Within DFT-r2SCAN, SrPd4SbP2 [P4/mmm] is found to have a N(EF) with SOC of 0.46 per eV per atom.
Within r2SCAN+rVV10, Pd2IrSr8 [C2/m, #12] is found to have a N(EF) with SOC of 0.55 per eV per atom.
MnNi4Pt7 [P-1] was studied in DFT-r2SCAN, where its N(EF) with SOC equals 0.91 per eV per atom and its cohesive energy with SOC equals 4.98 eV/atom.
Sn7Ru2Ba3 [Cmmm, #65] was studied in DFT-r2SCAN, where its N(EF) with SOC equals 0.59 per eV per atom.
PtCuCl5 [C2/c, #15] was studied in r2SCAN+rVV10, where its N(EF) with SOC equals 0.56 per eV per atom and its cohesive energy with SOC equals 2.95 eV/atom.
Within DFT-r2SCAN, SnGa4Ba2Ge3 [P-4m2, #115] is found to have a N(EF) with SOC of 0.32 per eV per atom.
Ti2SiSb3 [P-4m2, #115] was studied in DFT-r2SCAN, where its N(EF) with SOC equals 0.36 per eV per atom.
Sn2Ti8C3N3 [P-3m1, #164] was studied in DFT-r2SCAN, where its N(EF) with SOC equals 0.34 per eV per atom.
Within DFT-r2SCAN, Pa5LiS8 [C2, #5] is found to have a N(EF) with SOC of 0.97 per eV per atom.
Within DFT-r2SCAN, AmPuAl2O6 [Cm, #8] is found to have a N(EF) with SOC of 0.44 per eV per atom.
CoHf6N4 [Cmcm] was studied in DFT-r2SCAN, where its N(EF) with SOC equals 0.32 per eV per atom and its cohesive energy with SOC equals 6.95 eV/atom.
Within DFT-r2SCAN, Ta4Ti2Si3C3 [C2/c, #15] is found to have a N(EF) with SOC of 0.44 per eV per atom and a cohesive energy with SOC of 7.03 eV/atom.
Within DFT-r2SCAN, PtYAsO [P4/nmm, #129] is found to have a N(EF) with SOC of 0.36 per eV per atom.
SnPt7Si2 [I4/mmm, #139] was studied in DFT-r2SCAN, where its N(EF) with SOC equals 0.33 per eV per atom.
Within r2SCAN+rVV10, InSn3Bi [Pnma] is found to have a N(EF) with SOC of 0.49 per eV per atom.
Au2GeTe3 [Cmc2_1, #36] was studied in r2SCAN+rVV10, where its N(EF) with SOC equals 0.09 per eV per atom.